EAM (force field) run on Cu4 Ni1 Pt5 (space group P4/mmm) finished: elastic stiffness constant C44 = 83.03 GPa, ν_VRH = 0.376, vL (polycrystal) = 4.007 km s⁻¹, polycrystalline transverse sound velocity = 1.784 km s⁻¹, elastic Debye temperature θD = 256.6 K
MACE-MPA-0 (machine-learned potential) run on Y5NiTe4 (space group I4/m), on the lattice of Y5NiSe4 finished: elastic stiffness constant C44 = 22.17 GPa, ν_VRH = 0.335, vL (polycrystal) = 4.919 km s⁻¹, polycrystalline transverse sound velocity = 2.448 km s⁻¹, elastic Debye temperature θD = 282.7 K
PET-OMat-S (machine-learned potential) run on Cr1 Li1 Se2 (space group R-3m) finished: elastic stiffness constant C44 = 27.99 GPa, ν_VRH = 0.228, vL (polycrystal) = 4.410 km s⁻¹, polycrystalline transverse sound velocity = 2.617 km s⁻¹, elastic Debye temperature θD = 325.6 K
MACE-MPA-0 (machine-learned potential) run on Ca1 Ge2 Pd1 Pt1 (space group I-4m2) finished: elastic stiffness constant C44 = 25.71 GPa, ν_VRH = 0.385, vL (polycrystal) = 3.681 km s⁻¹, polycrystalline transverse sound velocity = 1.595 km s⁻¹, elastic Debye temperature θD = 200.5 K